First-principles data

[GGA-PBE] In2TeS in R-3m: E_f = -0.40 eV/atom
[LDA] Heusler VCo2Sn: net magnetic moment μ = 0.64 μB/atom; vs observed: saturation moment per atom 0.302 μB (L2_1 Heusler)
[PET-MAD-S 1.6 (machine-learned potential)] InAlSbAs in R3m, in the unit cell of InGaSbAs: minimum optical phonon frequency ω_min at the Γ point (imaginary modes negative) = 50.72 cm-1
[r²SCAN] CoAl2 in P-3m1: net magnetic moment μ = 0.27 μB/atom
[EAM (force field)] Ni2CuAl2 in P3m1: cell volume per atom = 15.0 A^3/atom
[PET-OMat-S (machine-learned potential)] ZrPb3C4 in Pm, at p = 3 GPa: cell volume per atom = 16.9 A^3/atom
[GGA-PBEsol] KScTi2O6 in Pmm2, at p = 15 GPa: calculated E_g^dir = 3.166 eV
[GFN1-xTB (tight binding)] HfTi4N5 in R-3m, +2% biaxial strain parallel to (0001): strain energy = 10.29 meV per atom, average in-plane stress (σ_xx + σ_yy)/2 (tensile > 0) = 7.446 GPa
[r²SCAN] GeSi3 in Pmc2_1, sheared by +2.25% between the [001] and [100] axes: average nearest-neighbor distance ⟨d_NN⟩ = 2.358 angstrom, shortest Ge nearest-neighbour distance = 2.385 angstrom, distance from Ge to its farthest first-shell neighbor = 2.412 angstrom
[GGA-PBE] anatase hafnia, -1% biaxial strain parallel to (001): strain energy = 2.617 meV per atom, average in-plane stress (σ_xx + σ_yy)/2 (tensile > 0) = -2.826 GPa
[GGA-PBEsol] W3GeSi5 in Cm, ε_[010] = +3%, uniaxial (remark: doubtful): average DOS within approximately ±0.2 eV of the Fermi level = 0.104 states/eV per atom
[r²SCAN+rVV10] L12 MnNi3 in Pm-3m: calculated band gap E_g = 0.00 eV; vs observed: band gap 0 eV (ordered fcc, metallic, no gap)
[RPBE] BaCaHfTiO6 in F-43m: minimum optical phonon frequency ω_min at the Γ point (imaginary modes negative) = -145.9 cm-1
[LDA] 3C-elemental silver (remark: doubtful): average DOS within approximately ±0.2 eV of the Fermi level = 0.252 states/eV per atom
[PET-OMAD-S (machine-learned potential)] Rb2TaNbO6 in P4/mmm, sheared by +1.8% between the [110] and [001] axes: strain energy = 1.317 meV per atom, τ = 1.811 GPa
[r²SCAN+D3(BJ)] Td-tantalum iridium telluride: distance from Te to its farthest first-shell neighbor = 2.901 angstrom